DFT results

At the r²SCAN level, an interstitial hydrogen atom in CaPt3Ge [P4mm] shows a H binding energy (one added atom) of -0.03 eV, a partial atomic volume of a single added H atom of 1.6 Å³ and a total magnetic moment of the cell with one extra H atom relative to the pristine cell of 0.00 Bohr magnetons. According to r2SCAN+U, Fe6Ti4O15 [P-1] has a mean atomic volume of 10.5 Å³ per atom.